Calculations on the (001) surface of HfNbNi6 (Pmm2) with r2SCAN (remark: on the first side of (001), next to Hf and Ni) yield a H2O dissociation barrier relative to the adsorbed molecule at the r2SCAN level of 0.36 eV and a TS energy for H2O bond scission calculated with the r2SCAN meta-GGA of -0.163 eV.